PW91 gives Ge3Sn (Fm-3m) an electronic DOS in a window of about ±0.2 eV centered on the Fermi energy of 0.524 states/eV per atom and a mean carrier speed at the Fermi energy of 12.22 10⁵ m/s.